First-principles data

formula, space group, case, theory, V/N [Å³/atom]
tetragonal Ba2O6SnTi, P4/mmm, -0.75% [100] uniaxial strain, SevenNet-0 (machine-learned potential), 14
Co2PtIrSi4, Pm, -, LDA, 13